First-principles data

the reaction SiH3I* → SiH3* + I* on Si-terminated C49-TiSi2(021) (axes a < c < b) / harmonic transition-state theory on r2SCAN+rVV10//rev-vdW-DF2 (remark: the same calculation in rev-vdW-DF2 missed its lab check on barriers; it probably has a faster way to split; the saddle is mainly another motion than the bond's breaking; further bonds break past the saddle) / log10 k$_{f}$(200 °C) in s⁻¹: 12.4 / log10 k$_{f}$(300 °C) in s⁻¹: 12.3 / log10 k$_{f}$(400 °C) in s⁻¹: 12.3 / log10 of the reverse rate coefficient in s⁻¹ per surface site at 300 °C, for unit coverages of the reacting species: -2.8 / reactive sticking coefficient at 300 °C (log10): -1.1
boron monophosphide (BP) [F-43m], extrinsic stacking fault (ESF) on (111), image separation of 50 Å / HSE06 on r2SCAN geometries / theoretical band gap of the perfect crystal: 1.959 eV
Langmuir–Hinshelwood step N$_{2}$H$_{4}$* + Cl* → NH$_{2}$NH* + HCl* on the (111) surface of Rh precovered with 4.0 Cl per nm², cell cross-section 1.01 nm^2 / r2SCAN+rVV10//rev-vdW-DF2 (remark: not checked against measurements; an adsorbed state may be short-lived; the slab's lower magnetic state isn't used) / reaction energy relative to isolated adsorbed species, without coadsorbate interactions: 1.15 eV
clean MgO(100) slab, F atom (bonded to C, and to Mg of the surface; one of 2 alike) of intact adsorbed CF2, surface concentration Γ = 0.71 nm⁻² / HSE06 ΔSCF on r2SCAN+rVV10 geometries (remark: its lab check passed, but had no case like this; at best metastable, as a reacted form is lower) / F 1s XPS peak position on a binding-energy scale zeroed at the adsorbate-free surface's vacuum level and calibrated with one measured line: 690.48 eV
clean (110) facet of W, MoCl5 adsorbed on a full inhibitor layer of butyl(dimethylamino)dimethylsilane (bound by SiMe2(nBu)(NMe2) → SiC8H20N* + ½ H2; 2.0 per nm²), less one molecule per cell,, simulation cell cross-section 1.48 nm² / transition-state theory on optB88-vdW//r2SCAN+rVV10 (remark: not checked against measurements; its electronic state is in doubt; with estimated vibrations) / Arrhenius activation energy of molecular desorption at 400 °C: 6.13 eV / log10 of the rate coefficient for molecular desorption in s⁻¹ at 250 °C: -40.4 / log10 of the rate coefficient for molecular desorption in s⁻¹ at 400 °C: -27.2 / log10 of the rate coefficient for molecular desorption in s⁻¹ at 550 °C: -18.9
rutile TiO2 with 1 Al for Ti and 1 F for O in 8 formula units, lowest arrangement found, (110) film clamped to the lattice of IrO2, space group Cm, the ideal rutile cell's axes a ≤ b / DFT (LDA) (remark: the same calculation in r2SCAN+rVV10 missed its lab check; the cell is polar, so this may be a frozen ferroelectric's response; r2SCAN+rVV10 missed a lab check of how strain shifts anatase's soft mode; undoped rutile TiO2 comes out much too soft) / soft-mode frequency ω$_{s}$ in the a direction: 68 cm⁻¹ / frequency of the b-polarised soft phonon: 68 cm⁻¹ / wavenumber of the soft transverse optical phonon polarised along c: 183 cm⁻¹ / soft-mode fraction of the ionic dielectric constant along a: 0.10 / fraction of the b-axis ionic permittivity due to the soft mode: 0.10 / fractional soft-mode contribution to ε$_{ion}$ along c: 0.16
InGaZnO$_{4}$ (amorphous, low density, 5.53 g/cm³), O atom (neighbours Ga at 1.80 Å (which has 3 O), Zn at 2.20 Å (5 O), In at 2.22 Å (5 O), In at 2.40 Å (6 O); 2.51 Å from the defect) at an O vacancy (charge +2; the missing O was bonded to 2 In, 1 Ga and 1 Zn; nearest metals Ga at 2.2 Å, In at 2.3 Å, In at 2.6 Å, Zn at 3.7 Å and Zn at 3.7 Å) / DFT-r2SCAN (remark: not checked against measurements; a learned potential made the glass; includes a lasting rearrangement of the glass; without the cell's charged background, about 0.2 eV higher per unit of positive charge; with the core hole its sign may differ) / O 1s binding energy shift without final-state effects, relative to the O average in the defect-free film: 0.85 eV / initial-state O 1s core-level shift (CLS) from the same atom's binding energy in the pristine structure: 0.86 eV
Al in place of Hf at the 180° domain wall on (010) in polar orthorhombic (Pca21) HfO2, with the tetragonal pattern reversed and the polar layers in register, which is locally Pbca, at -2% biaxial strain across the polar axis, charge -1, defect at (0, 0, 0) of the non-polar parent's cell, one defect per 52 Å² of wall / HSE06 on r2SCAN+rVV10 geometries (remark: not checked against measurements; uncorrected for its images' field, which can attract the wall) / domain-wall binding energy of the defect (positive = bound): 0.021 eV / absolute energy difference between the two domains: 0.000 eV
bixbyite diindium trioxide [Ia-3], $\mathrm{Cu_{In}}$, charge +1, spin 3/2, on the In site with 6 O at a mean 2.18 Å, about C1 symmetry, nucleus: In with 6 O at 2.11 to 2.26 Å, 3.97 Å from the atom with the most spin / DD-PBE0 on HSE06 geometries (remark: the ground state is unsure; the isotropic part lacks core polarization) / indium-115 isotropic HFC constant: -51.8 MHz / ¹¹⁵In dipolar hyperfine coupling T (A∥ = A$_{iso}$ + 2T): -1.11 MHz
B-ditantalum pentoxide [C2/c], $\mathrm{H_{i}}$ / DD-RSH-CAM (remark: a lower state may be missing; not checked against measurements) / highest thermodynamically stable charge state: 1 e / lowest stable charge state: -1 e
N$_{2}$(ads) → 2 N(ads) on Ru(10-11) / r2SCAN+rVV10//rev-vdW-DF2 (remark: not checked against measurements) / reaction energy relative to isolated adsorbed species, without coadsorbate interactions: -1.56 eV
surface reaction CH$_{3}$N* → CH$_{2}$N* + H* on the Ni-terminated δ-Ni$_{2}$Si(100) surface (axes b < a < c) / rev-vdW-DF2 (remark: this method missed its lab check) / intrinsic activation energy of the surface step, from the adsorbed reactant: 0.71 eV
ZrO$_{2}$:Sc,Nb (12.5 and 12.5 cat%, respectively) in the monoclinic P21/c phase, zero external stress, random alloy modelled by one Zr$_{24}$Sc$_{4}$Nb$_{4}$O$_{64}$ SQS / r2SCAN+rVV10 / mean Z* of Sc: 4.00 e / mean Z* of Zr: 5.35 e / mean Z* of Nb: 6.29 e / mean Z* of O: -2.65 e
the 180° domain wall on (010) in polar orthorhombic (Pca21) HfO2, with the tetragonal pattern reversed and the polar layers in register, which is locally Pbca, at -3% biaxial strain across the polar axis / r2SCAN+rVV10 (remark: not checked against measurements) / domain wall energy density: -100.6 mJ/m² / rigid-wall hopping barrier for one step, O staying in its cation tetrahedron: 483.4 mJ/m² / threshold electric field for barrierless motion of the entire domain wall at 0 K (O stays in its cation tetrahedron): 29 MV/cm / cross-wall polarization change (O staying in its cation tetrahedron): 126.9 μC/cm² / dilatation normal to the domain wall: -4 pm
gaseous Ti(NEtMe)(OMe)3 / PBE0-D3(BJ) / r(Ti-N) between the central atom and the ligand: 1.882 Å / r$_{min}$(Ti–O), centre to ligand: 1.790 Å / upper end of the range of central Ti to ligand O distances: 1.802 Å / IAO atomic charge at the Ti center: 1.45 e / net Bader charge on the Ti center: 2.26 e
amorphous In-Ga-Zn oxide (In:Ga:Zn = 1:3:2), O atom (bonded to 1 In, 1 Ga and 1 Zn; 3.15 Å from the defect) at an O vacancy (charge 0; the missing O was bonded to 2 Ga and 1 Zn; nearest metals Ga at 1.5 Å, Ga at 1.8 Å, Zn at 2.7 Å, Ga at 3.4 Å and Zn at 3.5 Å) / LAK on r2SCAN geometries (remark: such values missed their lab check; a learned potential made the glass) / ¹⁷O C_Q: 3.99 MHz